DFT results

amorphous InGaZnO4, O atom (bonded to 2 In and 2 Ga; 3.39 Å from the defect) at interstitial H (charge +1; as a hydroxyl; nearest metals Zn at 2.5 Å, Ga at 2.5 Å, In at 2.6 Å, Zn at 2.6 Å and In at 2.9 Å) by HSE06 on r2SCAN geometries (remark: such values missed their lab check; a learned potential made the glass; includes a lasting rearrangement of the glass) -> C_Q (e²qQ/h) of ¹⁷O 1.46 MHz
amorphous In-Ga-Zn-O (In:Ga:Zn = 4:2:3), O atom (bonded to 3 In and 1 Zn at 2.05 to 2.21 Å), defect-free, melt-quenched sample 1 by r2SCAN (remark: such values missed their lab check; a learned potential made the glass) -> C_Q (e²qQ/h) of ¹⁷O 2.02 MHz, EFG asymmetry parameter η 0.15
amorphous In-Ga-Zn-O (In:Ga:Zn = 1:3:6), O atom (bonded to 2 Ga and 1 Zn; 2.73 Å from the defect) at an O vacancy holding one H (charge +1; as H on metal; the missing O was bonded to 2 Ga and 2 Zn; nearest metals Ga at 1.8 Å, Ga at 2.3 Å, Zn at 2.3 Å, Zn at 2.5 Å and Zn at 3.2 Å) by LAK on r2SCAN geometries (remark: such values missed their lab check; a learned potential made the glass) -> C_Q (e²qQ/h) of ¹⁷O 4.50 MHz
amorphous In-Ga-Zn-O (In:Ga:Zn = 3:1:2), O atom (bonded to 3 In and 1 Zn; 2.53 Å from the defect) at interstitial H (charge -1; as a hydroxyl; nearest metals In at 2.6 Å, In at 2.7 Å, In at 3.0 Å, In at 3.0 Å and In at 3.1 Å) by LAK on r2SCAN geometries (remark: such values missed their lab check; a learned potential made the glass; the structure isn't a minimum in HSE06; it may ionize in a larger cell; metals trap two of the electrons, and in HSE06 such forms are almost never as stable as charge +1; includes a lasting rearrangement of the glass) -> C_Q (e²qQ/h) of ¹⁷O -1.35 MHz
amorphous In-Ga-Zn-O (In:Ga:Zn = 1:2:1), O atom (bonded to 4 Ga; to 3 Ga without the defect; 2.60 Å from the defect) at interstitial H (charge -1; as H on metal; nearest metals Zn at 1.7 Å, Ga at 1.9 Å, Ga at 2.5 Å, Ga at 2.8 Å and Zn at 3.1 Å) by r2SCAN (remark: such values missed their lab check; a learned potential made the glass; usually not the lowest form at this charge; includes a lasting rearrangement of the glass) -> C_Q (e²qQ/h) of ¹⁷O 4.54 MHz, EFG asymmetry parameter η 0.24
In-Zn-O in the amorphous phase (In:Zn at. ratio 1:1), O atom (bonded to 2 In and 1 Zn; 2.82 Å from the defect) at an O vacancy (charge +2; the missing O was bonded to 3 In and 2 Zn; nearest metals In at 2.0 Å, In at 2.4 Å, Zn at 2.5 Å, Zn at 2.7 Å and In at 2.7 Å) by r2SCAN (remark: such values missed their lab check; a learned potential made the glass) -> C_Q (e²qQ/h) of ¹⁷O 3.77 MHz, EFG asymmetry parameter η 0.50
amorphous In-Ga-Zn-O (In:Ga:Zn = 2:1:1), O atom (neighbours Ga at 1.86 Å (which has 5 O), Zn at 1.87 Å (4 O), In at 2.05 Å (5 O); 2.51 Å from the defect) at an O vacancy (charge +2; the missing O was bonded to 2 In and 2 Zn; nearest metals Zn at 2.2 Å, Zn at 2.4 Å, In at 2.5 Å, In at 2.7 Å and Ga at 2.9 Å) by LAK on r2SCAN geometries (remark: such values missed their lab check; a learned potential made the glass; includes a lasting rearrangement of the glass) -> C_Q (e²qQ/h) of ¹⁷O 3.22 MHz, EFG asymmetry parameter η 0.13
amorphous In-Ga-Zn-O (In:Ga:Zn = 3:1:1), O atom (bonded to 3 In and 1 Zn at 1.96 to 2.26 Å), defect-free, melt-quenched sample 1 by HSE06 on r2SCAN geometries (remark: such values missed their lab check; a learned potential made the glass) -> C_Q (e²qQ/h) of ¹⁷O -2.41 MHz
In-Ga-O in the amorphous phase (In:Ga at. ratio 1:1), O atom (bonded to 3 In and 1 Ga; 3.53 Å from the defect) at interstitial H (charge -1; as a hydroxyl; nearest metals Ga at 2.4 Å, In at 2.6 Å, Ga at 2.9 Å, Ga at 3.0 Å and Ga at 3.1 Å) by HSE06 on r2SCAN geometries (remark: such values missed their lab check; a learned potential made the glass; metals trap two of the electrons, and in HSE06 such forms are almost never as stable as charge +1; includes a lasting rearrangement of the glass) -> C_Q (e²qQ/h) of ¹⁷O 2.84 MHz
amorphous In-Ga-Zn oxide (In:Ga:Zn = 10:1:1), O atom (bonded to 3 In at 2.08 to 2.12 Å), defect-free, quenched sample 2 by HSE06 on r2SCAN geometries (remark: such values missed their lab check; a learned potential made the glass) -> C_Q (e²qQ/h) of ¹⁷O 5.29 MHz
amorphous In-Ga-Zn oxide (In:Ga:Zn = 1:3:2), O atom (bonded to 3 Ga; 2.92 Å from the defect) at interstitial H (charge -1; as a hydroxyl; nearest metals Ga at 2.5 Å, Zn at 2.5 Å, Ga at 2.6 Å, In at 3.0 Å and Zn at 3.4 Å) by r2SCAN (remark: such values missed their lab check; a learned potential made the glass; metals trap two of the electrons, and in HSE06 such forms are almost never as stable as charge +1) -> C_Q (e²qQ/h) of ¹⁷O 5.37 MHz, EFG asymmetry parameter η 0.34
amorphous In-Ga-Zn-O (In:Ga:Zn = 4:1:1), O atom (bonded to 2 In, 1 Ga and 1 Zn at 2.00 to 2.28 Å), defect-free, melt-quenched sample 4 by HSE06 on r2SCAN geometries (remark: such values missed their lab check; a learned potential made the glass; the sign means little, as η is near 1) -> C_Q (e²qQ/h) of ¹⁷O -4.43 MHz